Compound	Symmetry	Case	Functional	Remark	me* [m₀]
Ba₂SnZrO₆	P4/mmm	-	r2SCAN	-	0.33
CsAuF2	R-3m	-	r²SCAN+D3(BJ)	-	0.54
Hg₂ZnTe₃	C2	+1% isotropic strain within the (001) plane	GLLB-SC	doubtful	0.32
Ga₃AlP₃As	Cm	+1.5% isotropic strain within the (010) plane	PBEsol	doubtful	0.35
WMoSe4	P-6m2	+1% biaxial strain in the (0001) plane	GFN1-xTB (tight binding)	-	0.99
HfTiI8	P2	+0.5% uniaxial strain along [100]	PBE+D3(BJ)	doubtful	2.16
GaAl₃O₆	R3	under uniaxial strain of +1% in the [0001] direction	PBEsol	-	0.37
GeHf₂N₄	P2₁/m	-	PBE	doubtful	0.45
PbSbAsO6	P-31c	+2.4% biaxial strain in the (0001) plane, other dimensions held	PBEsol	-	0.36
Sn₃GeO₈	C2/m	-2.4% axial strain along [010] at fixed cross-section	PBEsol	-	0.21
ScAlN₂	P4/mmm	under +3% shear between [100] and [001]	SCAN	-	0.28
Ge2ZrSiO6	P4/mmm	-	LDA	-	0.23
Sr₃HfZr₂O₉	P4/mmm	-	mBJ	-	0.64
SnSi2C3	P3m1	-	PW91	-	0.31
CuTaS₃	Pnma	-	optB88-vdW	-	0.85
Ba₂AlNbO₆	P4/mmm	-	PBE	doubtful	0.43
Ba₂TiPbO₆	Amm2	-	LAK	-	0.45
NaBiSeTe	R3m	-	PBEsol	-	0.14
WMo₃SSe₇	-	sheet, strained -1% along both in-plane axes	WC	-	0.52
Tl₂As₂SnS₆	P3̄	-	PBE	-	0.50
Ga4Al2P3Sb3	P-4m2	-1.2% uniaxial strain along [110]	PBE	doubtful: the gap is so narrow that the bands may be inverted	0.05
RbAgBr₂	P3̄m1	-	PBE+D3(BJ)	-	0.29
InAl₂GaS₆	R3	+3.6% isotropic strain within the (112̄0) plane	revPBE	-	0.15
Hf₃SnO₈	Amm2	-	r2SCAN	-	0.54
YAlGa₂N₄	I4̄	under uniaxial strain of -0.8% in the [001] direction	PBEsol	-	0.25
CaZn₃O₄	I4̄2m	+1% axial strain along [100] at fixed cross-section	r2SCAN	-	0.28
Ba₄Zr₃SnO₁₂	P4/mmm	-2% isotropic strain within the (001) plane	r2SCAN	-	0.58
Y₆GaAlN₈	P3m1	keeping the In₆GaAlN₈ lattice	PBEsol	-	0.42
PbZrO3	Pm-3m	on the lattice of PbTiO3	PBEsol	-	0.24
cubic double perovskite Ba₂YNbO₆	-	-1% isotropic strain within the (111) plane	PBEsol	doubtful: the result may have an error that comes from the set-up or the analysis	0.64
Hg₂CrO₄	C2/c	keeping the Hg₂MoO₄ lattice	PBEsol	-	0.60
BaPbF4	R-3m	-	PBEsol	-	0.62